Sr2FeRuO6 (C2/m, no. 12) / r²SCAN / D_calc 5.91 g/cm³ / E_compound − E_competing phases -43 meV/atom